First-principles data

1. β-Si3N4(0001) with 6.0 NH2 and 6.0 NH per nm², band of the rock of CH3 bonded to Si (mixed with the antisymmetric Si-C stretch of CH3 bonded to Si; skeletal bend at Si bonded to two C and two N; the 2nd highest in wavenumber of 4 such; one mode per cell) at the reacting site after the step N-H* + SiMe3(NMe2) → N-SiMe2(NMe2)* + CH4, 1.5 nm² cell: DFT-PBEsol (remark: not checked against measurements; the product may have lower forms; rough, from few k-points) infrared intensity (per cell, summed over both in-plane directions) 140 km/mol
2. OH-covered monoclinic HfO₂(1̄11) (2.3 terminal OH nm⁻², 2.3 bridging OH nm⁻²), band of the bend of OH bonded to two Hf (the 5th highest in wavenumber of 5 such; one mode per cell) at the reacting site after the step O-H* + HfI4 → O-HfI3* + HI, slab model with a cell area of 1.3 nm²: r2SCAN+rVV10 (remark: not checked against measurements; the product may have lower forms) infrared intensity (per cell, field normal to the surface) 2.7 km/mol
3. otherwise H-covered Si(001)-2×1, band of the Ge-Si stretch of SiH2 bonded to Cl and Ge (one mode per cell) at the reacting site after the step SiH2Cl2(g) → SiH2Cl* + Cl* (at neighbouring atoms of two dimers in one row (bare Ge and bare Ge)), 2.4 nm² cell: r2SCAN+rVV10 (remark: not checked against measurements; this method's intensities are noisy on Si and Ge, and weak ones by twofold or more; the product may have lower forms) infrared intensity (per cell, field normal to the surface) 0.0 km/mol
4. amorphous SiO₂ surface model (OH coverage = 4.1 nm⁻²), band of the symmetric C-H stretch of CH2 bonded to C and Si (mixed with the symmetric C-H stretch of CH2 bonded to two C; one mode per cell) at the reacting site after the step O-H* + Si(nPr)Cl3 → O-Si(nPr)Cl2* + HCl, slab model with a cell area of 1.5 nm²: rev-vdW-DF2 (remark: not checked against measurements; one small patch, and a learned potential made the glass; the product may have lower forms) infrared intensity (per cell, field normal to the surface) 0.2 km/mol
5. (2×1)-reconstructed Ge(100) surface with each dimer capped by one OH and one H and all OH on the same side of the row, band of the C-H stretch of CH2 bonded to C and N (the higher in wavenumber of 2 such; one mode per cell) at the reacting site after the step O-H* + Hf(NEtMe)4 → O-Hf(NEtMe)3* + HNEtMe, slab model with a cell area of 1.3 nm²: DFT-PBEsol (remark: not checked against measurements; the product may have lower forms; rough, from few k-points) infrared intensity (per cell, summed over both in-plane directions) 8.4 km/mol